Calculated properties

La₃Cu₄Al₂ (space group C2/m, no. 12) was studied in r²SCAN, where its average volume per atom equals 21.3 Å³/atom.
ZnNiSnF6 (space group P312) was studied in HSE06, where its calculated band gap equals 4.78 eV.
ordered K₀.₂₅Na₀.₇₅F (space group Cmmm, no. 65) was studied in r²SCAN, where its mean K Bader volume equals 17.1 Å3, its mean Na Bader volume equals 8.4 Å3 and its mean F Bader volume equals 17.1 Å3.
Within r²SCAN, Ca₂Pd₂Pt₂As₃ (space group I4̄m2, no. 119) (remark: metallic, and in good metals electrons carry most of the heat) is found to have a ratio of bulk to shear moduli (K/G) of 3.55, a P-wave velocity VP of 4.21 km/s, a transverse speed of sound of 1.90 km/s, an average sound velocity of 2.15 km/s, a Debye temp. of 237 K and a minimum lattice thermal conductivity of 0.61 W/m-K.
Ti₂RhGa (space group Cmmm, no. 65) was studied in r²SCAN, where its occupation n_3d per Ti atom equals 2.9, its EF-referenced center of mass of the occupied Ti 3d partial DOS equals -1.84 eV, its occupation n_4d per Rh atom equals 8.3, its EF-referenced center of mass of the occupied Rh 4d partial DOS equals -3.00 eV, its occupation n_4s per Ga atom equals 1.2 and its EF-referenced center of mass of the occupied Ga 4s partial DOS equals -7.08 eV.
YMg₄Rh₂ (space group P4₂/mnm, no. 136) was studied in r²SCAN, where its occupation n_4d per Y atom equals 2.1, its EF-referenced center of mass of the occupied Y 4d partial DOS equals -2.17 eV, its occupation n_4d per Rh atom equals 8.9 and its EF-referenced center of mass of the occupied Rh 4d partial DOS equals -2.10 eV.
Within r²SCAN, Pd2US4 (space group I41/a) is found to have a saturation magnetization of 0.17 T.
Within r2SCAN+rVV10, MnAs₂Te₄ (space group C2/m, no. 12) is found to have a mean Mn Bader volume of 13.8 Å3, a mean As Bader volume of 22.1 Å3 and a mean Te Bader volume of 35.1 Å3.